First-principles data

crystal  symmetry  functional  shear modulus [GPa]  Young's modulus [GPa]  Poisson ratio  density [g/cm³]  hydrostatic bulk modulus [GPa]  universal anisotropy index
hexagonal Pd6WV  No. 187  r2SCAN  81.1  216  0.33  12.3  210  0.41